DFT results

When tetragonal Ni4P3 (space group P4/mmm) is calculated with r²SCAN, the magnetic moment per atom is 0.00 μB/atom. We ran r²SCAN on monoclinic MgRu16Zn2Si (space group C2/m) and found that its magnetic moment per atom is 0.00 μB/atom.